DFT results

amorphous SiO2 with 4.1 OH per nm², band of the bend of OH bonded to Si (mixed with the motion of the slab's own bonds; the 3rd highest in wavenumber of 3 such; one mode per cell) at the reacting site before the step O-H* + Hf(NEtMe)4 → O-Hf(NEtMe)3* + HNEtMe, 1.5 nm² cell / r2SCAN+rVV10 (remark: such values missed their lab check in r2SCAN+rVV10; one small patch, and a learned potential made the glass; less sure, as it couples to atoms that were held) / ν̃_harm 832 1/cm
hydroxylated (0001) surface of α-Al2O3 at a bridging OH coverage of 15.3 nm⁻², band of the symmetric C-H stretch of CH2 bonded to C and Ru (2 modes per cell) at the reacting site after the step Ru(dmbd)(CO)3 → Ru(dmbd)(CO)2* + CO (dmbd = 2,3-dimethylbutadiene), A_cell = 1.4 nm² / r2SCAN+rVV10 (remark: such values missed their lab check in r2SCAN+rVV10; the product may have lower forms) / harmonic band position averaged over modes with intensities as weights 3070 1/cm / ν_anh (Morse estimate) 2940 1/cm / harmonic wavenumber after deuteration (H → D) 2230 1/cm
wurtzite AlN (P63mc), interstitial N next to interstitial N, charge -1, C1 symmetry, local vibrational mode: the 2nd highest of 3 found about its light atoms, mainly a stretch of N-N / RPBE at r2SCAN's lattice (remark: the defect has a further local mode, which wasn't calculated) / ν_harm 1105 1/cm
zinc-blende GaP (F-43m), N on P's site next to a vacancy of P, charge +1, C1 symmetry, local vibrational mode: the highest of 3, mainly a stretch of Ga-N / DFT-r2SCAN / ν_harm 548 1/cm / vibrational wavenumber in the harmonic approximation using a cell with 64 sites and a single k point 561 1/cm / harmonic frequency ω with nitrogen-15 substituted for the defect's nitrogen-14 atom 531 1/cm
amorphous InGaZnO4 with 6.9 OH per nm², band of the bend of OH bonded to Ga and In (the lower in wavenumber of 2 such; one mode per cell) at the reacting site after the step O-H* + O-MoO2Cl* → (O)2MoO2* + HCl (earlier: MoO2Cl2 binds at O-H and loses Cl as HCl), 1.2 nm² cell / DFT-PBEsol (remark: such values missed their lab check in r2SCAN+rVV10; one small patch, and a learned potential made the glass; the product may have lower forms) / ν̃_harm 792 1/cm
pristine Mo(110) slab, band of the wag of H bonded to Mo and Si (one mode per cell) at the reacting site after the step SiH4 → SiH3* + H*, A_cell = 1.1 nm² / rev-vdW-DF2 (remark: such values missed their lab check in r2SCAN+rVV10; the product may have lower forms) / ν̃_harm 330 1/cm
pristine Ru(0001) slab, band of the rock of CH3 bonded to Ru and Si (the 2nd highest in wavenumber of 3 such; one mode per cell) at the reacting site after the step SiHMe3 → SiMe3* + H*, A_cell = 1.0 nm² / rev-vdW-DF2 (remark: such values missed their lab check in r2SCAN+rVV10; the product may have lower forms) / ν̃_harm 752 1/cm
wurtzite gallium(III) nitride, arsenic-for-nitrogen substitution complexed with a boron-for-gallium substitution, charge 0, Cs symmetry, local vibrational mode: the highest of 5 / HSE06 at r2SCAN's lattice / ν_harm 856 1/cm
zinc-blende Si0.5Ge0.5, oxygen at an interstitial site complexed with oxygen at an interstitial site, an ordered alloy, charge 0, Cs symmetry, local vibrational mode: the 2nd highest of 7, mainly a stretch of Si-O / HSE06 at r2SCAN's lattice / vibrational wavenumber in the harmonic approximation using a cell with 64 sites and a single k point 950 1/cm
β-Si3N4(0001) with 6.0 NH2 and 6.0 NH per nm², band of the antisymmetric N-H stretch of hydrogen-bonded NH2 bonded to Hf and Si (one mode per cell) at the reacting site before the step N-HfCl3* + N2H4 → N-HfCl2(NHNH2)* + HCl (earlier: HfCl4 binds at N-H and loses Cl as HCl), 1.5 nm² cell / DFT-PBEsol (remark: such values missed their lab check in r2SCAN+rVV10) / ν̃_harm 3322 1/cm
sphalerite-type cadmium telluride, cadmium monovacancy complexed with hydrogen at an interstitial site, charge +1, Cs symmetry, local vibrational mode: the highest of 3 found about its light atoms, mainly a stretch of Te-H / PBEsol at r2SCAN's lattice / vibrational wavenumber in the harmonic approximation using a cell with 64 sites and a single k point 1947 1/cm
bare Ir(111), band of the wag of SiH2 bonded to three Ir (mixed with the in-plane vibration of H bonded to three Ir; one mode per cell) at the reacting site before the step SiH3* → SiH2* + H* (earlier: SiH4 dissociates at its bond to H), 1.0 nm² cell / r2SCAN+rVV10 (remark: such values missed their lab check in r2SCAN+rVV10; one H had left the Si atom beforehand, which the equation doesn't show) / ν̃_harm 674 1/cm / harmonic wavenumber after deuteration (H → D) 484 1/cm
boron nitride (F-43m), boron interstitial, charge -1, Cs but nearly C2v symmetry, local vibrational mode: the 2nd highest of 3, mostly of atoms other than the defect's B / HSE06 at r2SCAN's lattice / ν_harm 1541 1/cm
pristine W(110) slab, band of the symmetric C-H stretch of CH3 bonded to C (one mode per cell) at the reacting site after the step EtSH → SEt* + H* (EtSH dissociates at a bond to H), A_cell = 1.1 nm² / DFT-PBEsol (remark: such values missed their lab check in r2SCAN+rVV10; the product may have lower forms) / ν̃_harm 2944 1/cm
cubic yttria (Ia-3), hafnium-for-yttrium substitution complexed with an oxygen interstitial, charge +1, C1 symmetry, local vibrational mode: the only one, mainly a stretch of O-O / HSE06 at r2SCAN's lattice (remark: its lab check passed, but had no case like this) / ν_harm 1000 1/cm
bare Ge(001)-2×1, band of the twist of SiH2 bonded to C and Ge (mixed with the rock of CH3 bonded to Si; one mode per cell) at the reacting site after the step SiH3CH3(g) → SiH2CH3* + H* (at the two atoms of one dimer (bare Ge and bare Ge)), A_cell = 2.6 nm² / rev-vdW-DF2 (remark: the product may have lower forms) / ν̃_harm 576 1/cm